Formula; Symmetry; Case; Method; Remark; Result
Ga3NPAs; P3m1; at 15 GPa; DFT (r2SCAN); -; density of states within about 0.2 eV of the Fermi level 0.060 states/eV per atom
B2 RuAl; Pm-3m; -; r²SCAN+rVV10; -; "density of states within about 0.2 eV of the Fermi level 0.742 states/eV per atom; mean Fermi velocity 5.912 10⁵ m/s; Drude plasma energy (mean over directions) 8.081 eV; resistivity times mean free path, ρλ (mean over directions) 5.520 10⁻¹⁶ Ω m²"
Sr2PtCu; R3m; on the lattice of Sr2NiCu; DFT (PBEsol); -; "density of states within about 0.2 eV of the Fermi level 0.726 states/eV per atom; mean Fermi velocity 4.082 10⁵ m/s"
In2AuPd; Fm-3m; on the lattice of PdNiIn2; LDA (VWN); -; "density of states within about 0.2 eV of the Fermi level 0.219 states/eV per atom; mean Fermi velocity 12.21 10⁵ m/s"
CaN2; I4/mmm; -; hybrid DFT (HSE06); -; "density of states within about 0.2 eV of the Fermi level 0.336 states/eV per atom; mean Fermi velocity 6.873 10⁵ m/s"
Ti3Zr3Ge2As; P-62m; -; HISS; -; density of states within about 0.2 eV of the Fermi level 0.193 states/eV per atom
C11b PdTi2; -; -; DFT (LDA); -; "density of states within about 0.2 eV of the Fermi level 0.607 states/eV per atom; mean Fermi velocity 4.296 10⁵ m/s"
La2Pd2PBiO2; P4mm; at 10 GPa; HSE12s; -; density of states within about 0.2 eV of the Fermi level 0.319 states/eV per atom
ordered RuGe0.5Si0.5; Fm-3m; -; DFT (LDA); -; "density of states within about 0.2 eV of the Fermi level 0.173 states/eV per atom; mean Fermi velocity 8.593 10⁵ m/s"
CoIn2; I4/mcm; -; hybrid DFT (HSE06); doubtful; "density of states within about 0.2 eV of the Fermi level 0.439 states/eV per atom; shear modulus (Hill average) 47.94 GPa; Young's modulus (Hill average) 124.5 GPa; elastic constant C11 164.4 GPa; elastic constant C12 67.73 GPa; elastic constant C13 56.74 GPa"
ordered Sn0.375Si0.125Ge0.5; Amm2; -; DFT (r2SCAN); -; density of states within about 0.2 eV of the Fermi level 0.050 states/eV per atom
Mn2V; C2/m; on the lattice of VMo2; DFT (LDA); doubtful; "density of states within about 0.2 eV of the Fermi level 1.674 states/eV per atom; spin polarisation near the Fermi level -0.06 %; largest spin moment on one atom 2.293 μB"